Simulation summary

Al2SSe2 in Cc by GGA-PBEsol -> lowest zone-center optical phonon frequency (negative if imaginary) 66.25 cm⁻¹, mean electronic dielectric constant ε∞ 5.819, isotropically averaged refractive index n(λ → ∞) 2.412
ScSe3 in Cmcm by rev-vdW-DF2 -> average volume per atom 21 Å3/atom
ordered Mg0.4Hg0.6Te in I-4m2, +0.8% biaxial strain in the (001) plane by HSE -> average volume per atom 35 Å3/atom
Gd3NbO7 in C222_1, at 15 GPa by HSE -> magnetic moment per atom 1.9 μB/atom
C20H8N2S4 in P2_1 by LDA -> hole conductivity effective mass (directional harmonic mean) 4.145 m_0
TiNbSi4 in F222 by r²SCAN -> largest Nb–ligand distance in the first coordination shell 2.825 angstrom
CoIrSb2O8 in P-1, -1.5% biaxial strain in the (010) plane by r²SCAN -> computed Eg 0.0 eV
Pd8CuAuIn6 in I4/mmm, -1% uniaxial strain along [100] by r²SCAN -> electronic density of states near the Fermi level (within about 0.4 eV) 0.324 states/eV per atom, elastic strain energy 0.312 meV per atom, uniaxial stress σ (positive in tension) -0.754 GPa
HfTiSnS6 in Cm by rev-vdW-DF2 -> computed minimum vertical band gap 0.735 eV
Fe3GaCd2 in P4/mmm by GGA-PBEsol -> average volume per atom 14 Å3/atom
Zn3Se2Te in I-4m2, +3% uniaxial strain along [100] by LAK -> hole conductivity effective mass (directional harmonic mean) 0.298 m_0, median ħω of optical transitions 5.493 eV, elastic strain energy 5.814 meV per atom, uniaxial stress σ (positive in tension) 2.239 GPa
GeF4 in C2/c by r²SCAN+D3(BJ) -> effective mass of electrons 0.71 m_0
HfTiAu8Zn6 in Cmmm, +2.4% uniaxial strain along [100] by MACE-MPA-0 (machine-learned potential) -> average volume per atom 17 Å3/atom
AuCd5Ga4 in R-3m by r²SCAN -> average volume per atom 20 Å3/atom
ScWN3 in R3c by LDA -> computed Eg 1.5 eV
In2Al5As4Sb3 in R3m by r²SCAN (remark: doubtful: the gap is so narrow that the bands may be crossed or inverted) -> computed Eg 0.1 eV
Cd5ZnSTe5 in P3m1 by Stillinger-Weber (force field) -> c44 19.40 GPa, Hill-averaged Poisson ratio 0.298, longitudinal sound velocity vl (polycrystalline) 3.661 km/s, polycrystalline transverse sound velocity 1.964 km/s, Debye temperature from elastic constants 207.1 K
Au6InSb in Pmm2 by PET-MAD-S 1.6 (machine-learned potential) (remark: doubtful: it relaxed to a cell whose proportions differ from the given one's by over 8%) -> average volume per atom 19 Å3/atom
In3Sb2As in I4/mmm by MN15-L -> computed Eg 0.0 eV
Cu2HgSiSeS2Te in Cm by HISS+SOC -> computed minimum vertical band gap 1.500 eV
Mg2Zr2PdAuIn2 in P-4m2 by PBEsol+DMFT -> largest persistent d-electron local moment in the paramagnet 0.005 μB, largest equal-time local magnetic moment of any d shell 0.701 μB, quasiparticle mass enhancement factor m*/mb 1.004
MnZnF4 in Pnc2 by r²SCAN+rVV10 (remark: not the ground state) -> largest atomic spin magnetic moment 4.411 μB
TiMo2TaSe8 in P-6m2 by GFN1-xTB (tight binding) (remark: doubtful: it relaxed to a cell whose proportions differ from the given one's by over 8%) -> average volume per atom 20 Å3/atom
TaNiGa in P-62m by WC (remark: doubtful: it includes the strain energy of another functional's geometry) -> heat of formation -0.4 eV atom⁻¹